Calculated properties

Calculations on W₂La₂O₉ in P2₁/c, No. 14 with DFT-r2SCAN yield an elastic shear modulus of 50 GPa and an E-modulus of 133 GPa.
Calculations on Ni₂LaSi₂O in I4/mmm, No. 139 with DFT-r2SCAN yield an elastic shear modulus of 62 GPa and an E-modulus of 164 GPa.
With DFT-r2SCAN, we obtain for Cu₃RhH in P3m1, No. 156 an elastic shear modulus of 53 GPa and an E-modulus of 144 GPa.
With DFT-r2SCAN, we obtain for Ru₄B₃ in P6₃mc, No. 186 an elastic shear modulus of 177 GPa and an E-modulus of 447 GPa.
With r2SCAN+U, we obtain for iron(III) titanate (Fe₂TiO₅) in Cmc2₁, No. 36 an elastic shear modulus of 74 GPa and an E-modulus of 195 GPa.
Calculations on Fe₂Zn₄O₇ in P2/m, No. 10 with r2SCAN+U yield an elastic shear modulus of 22 GPa and an E-modulus of 58 GPa.
With r2SCAN+rVV10, we obtain for InMg₂SbO₆ in R3, No. 146 an elastic shear modulus of 84 GPa and an E-modulus of 214 GPa.
Calculations on Cu₂BaO₄ in P4/mnc, No. 128 with r2SCAN+U yield an elastic shear modulus of 25 GPa and an E-modulus of 67 GPa.
With DFT-r2SCAN, we obtain for Fe2Pd in Fd-3m an elastic shear modulus of 86 GPa and an E-modulus of 222 GPa.
Calculations on Ir2Mo3O12 in Ia-3d with r2SCAN+U yield an elastic shear modulus of 30 GPa and an E-modulus of 78 GPa.
Calculations on Ac₆BaSb₄Te₂Se in I4/mmm, No. 139 with r2SCAN+rVV10 yield an elastic shear modulus of 29 GPa and an E-modulus of 74 GPa.
Calculations on Bi₈O₁₃ in P1, No. 1 with DFT-r2SCAN yield an elastic shear modulus of 34 GPa and an E-modulus of 83 GPa.